Simulation summary

At the r2SCAN+rVV10 level, rhombohedral HgPb6S6Se [R3m] shows an electron effective mass of 0.93 m_e.